## H-covered Si(001)-2×1 with unrebonded SB steps, reaction Ge2H6(g) + H* → GeH3* + GeH4(g) (exchange with a surface group; the molecule's Ge atom gives one of its own H atoms to the leaving group, and takes the surface's) at a surface Si atom at a step's edge, 4.73 nm² surface cell
transition-state theory on HSE06-D3(BJ)//r²SCAN+rVV10 results
remark: not checked against measurements
log10 of the rate constant of crossing the barrier in s⁻¹ (from the adsorbed state, 800 °C): 6.1
log10 of the rate constant of crossing the barrier in s⁻¹ (from the adsorbed state, 1000 °C): 7.2

## amorphous SiO<sub>2</sub> surface with an OH density of 4.1 nm⁻², reaction O-H* + O-MoCl4* → (O)2MoCl3* + HCl (later ligand exchange; following O-H* + MoCl5 → O-MoCl4* + HCl; the grafted Mo is bonded to one O and one OH of the surface), 1.45 nm² surface cell
transition-state theory on HSE06-D3(BJ)//r²SCAN+rVV10 with a ωB97M-V cluster correction results
remark: r2SCAN+rVV10 missed its lab check on barriers; a higher saddle may lie on the way; one patch of a glass that a learned potential made; the products lie above the transition state
log10 of the rate constant of crossing the barrier in s⁻¹ (100 °C): 4.7
log10 of the rate constant of crossing the barrier in s⁻¹ (200 °C): 6.3
log10 of the rate constant of crossing the barrier in s⁻¹ (300 °C): 7.3
log10 of the rate constant of crossing the barrier in s⁻¹ (400 °C): 8.0

## β-Si<sub>3</sub>N<sub>4</sub>(0001) substrate with reactive-site densities of 6.0 NH<sub>2</sub>/nm² and 6.0 NH/nm², reaction N-H* + SiMe3Cl → N-SiMe2Cl* + CH4 (first ligand exchange), 1.50 nm² surface cell
transition-state theory on HSE06-D3(BJ)//r²SCAN+rVV10 results
remark: r2SCAN+rVV10 missed its lab check on barriers; a higher saddle may lie on the way
log10 of the rate constant of crossing the barrier in s⁻¹ (from the adsorbed state, 300 °C): -7.8
log10 of the rate constant of crossing the barrier in s⁻¹ (from the adsorbed state, 400 °C): -5.1

## H-covered Si(001)-2×1, with its top two layers of Ge, reaction H* + H* → H2(g) (recombinative desorption; both atoms leave one Ge atom) with both atoms from the first of two neighbouring top atoms that aren't dimerised (GeH-H and GeH-H), 2.36 nm² surface cell
transition-state theory on RPBE//r²SCAN+rVV10 results
remark: r2SCAN+rVV10 missed its lab check on barriers
log10 of the rate constant of crossing the barrier in s⁻¹ (400 °C): 2.5
log10 of the rate constant of crossing the barrier in s⁻¹ (600 °C): 5.1
log10 of the rate constant of crossing the barrier in s⁻¹ (800 °C): 6.7
log10 of the rate constant of crossing the barrier in s⁻¹ (1000 °C): 7.8

## fluorinated wurtzite ZnO(10-10), with 11.9 F per nm², ligand transfer F* + AlCl2(CH3) → Cl* + AlFCl(CH3), which hands Cl to a top Zn atom (originally bonded to 4 F and 1 O), 1.34 nm² cell
transition-state theory on RPBE//r²SCAN+rVV10 results
remark: r2SCAN+rVV10 missed its lab check on barriers; a higher saddle may lie on the way; a lower path may exist; the products lie above the transition state; the surface is metastable, as it has a lower form
log10 of the rate constant of crossing the barrier in s⁻¹ (from the adsorbed state, 150 °C): 10.1
log10 of the rate constant of crossing the barrier in s⁻¹ (from the adsorbed state, 250 °C): 10.5
log10 of the rate constant of crossing the barrier in s⁻¹ (from the adsorbed state, 350 °C): 10.8

## hydrogen-covered germanium (001)-2×1 surface with its in-plane lattice parameter changed by +1.5%, reaction H* + H* → H2(g) (recombinative desorption; both atoms leave one Ge atom) with both atoms from the first of two neighbouring top atoms that aren't dimerised (GeH-H and GeH-H), 2.64 nm² surface cell
transition-state theory on r²SCAN+rVV10 results
remark: this method missed its lab check on barriers
log10 of the rate constant of crossing the barrier in s⁻¹ (300 °C): -0.3
log10 of the rate constant of crossing the barrier in s⁻¹ (400 °C): 1.7
log10 of the rate constant of crossing the barrier in s⁻¹ (500 °C): 3.3

## AlN(10-10) with NH<sub>2</sub> on every surface Al and H on every surface N, one per atom, reaction N-AlMe2* + NH3 → N-AlMe(NH2)* + CH4 (co-reactant's ligand exchange; following N-H* + AlMe3 → N-AlMe2* + CH4; the grafted Al is bonded to one N and one NH2 of the surface), 0.93 nm² surface cell
transition-state theory on ωB97M-V//r²SCAN+rVV10 results
remark: r2SCAN+rVV10 missed its lab check on barriers; a higher saddle may lie on the way
log10 of the rate constant of crossing the barrier in s⁻¹ (from the adsorbed state, 300 °C): -2.1
log10 of the rate constant of crossing the barrier in s⁻¹ (from the adsorbed state, 400 °C): 0.1

## clean (111) surface of Rh, reaction N2H4 → NHNH2* + H* (dissociative adsorption), 0.99 nm² surface cell
transition-state theory on r²SCAN+rVV10 results
remark: this method missed its lab check on barriers; r2SCAN+rVV10's magnetism here may be an artefact
log10 of the rate constant of crossing the barrier in s⁻¹ (from the adsorbed state, 100 °C): 3.7
log10 of the rate constant of crossing the barrier in s⁻¹ (from the adsorbed state, 200 °C): 5.7
log10 of the rate constant of crossing the barrier in s⁻¹ (from the adsorbed state, 300 °C): 7.0
log10 of the rate constant of crossing the barrier in s⁻¹ (from the adsorbed state, 400 °C): 7.9

## GaN(10-10) surface without adsorbates, reaction N2H4(g) → N2H3* + H* (dissociative adsorption; N2H3 goes to the Ga atom and H to the N atom) at two bonded surface atoms (bare Ga and bare N), 1.32 nm² surface cell
transition-state theory on RPBE//r²SCAN+rVV10 results
remark: r2SCAN+rVV10 missed its lab check on barriers
log10 of the rate constant of crossing the barrier in s⁻¹ (from the adsorbed state, 700 °C): 10.4
log10 of the rate constant of crossing the barrier in s⁻¹ (from the adsorbed state, 900 °C): 10.8
log10 of the rate constant of crossing the barrier in s⁻¹ (from the adsorbed state, 1100 °C): 11.2

## m-HfO<sub>2</sub>(-111) surface with mixed hydroxylation, 2.3 bridging and 2.3 terminal OH per nm², reaction O-H* + O-HfBr3* → (O)2HfBr2* + HBr (later ligand exchange; following O-H* + HfBr4 → O-HfBr3* + HBr; the grafted Hf is bonded to two O and one OH of the surface), 1.31 nm² surface cell
transition-state theory on rev-vdW-DF2//r²SCAN+rVV10 results
remark: r2SCAN+rVV10 missed its lab check on barriers; a lower path may exist; other bonds change too; the products lie above the transition state; the saddle may be that of another motion
log10 of the rate constant of crossing the barrier in s⁻¹ (100 °C): -9.8
log10 of the rate constant of crossing the barrier in s⁻¹ (200 °C): -4.9
log10 of the rate constant of crossing the barrier in s⁻¹ (300 °C): -1.7
log10 of the rate constant of crossing the barrier in s⁻¹ (400 °C): 0.5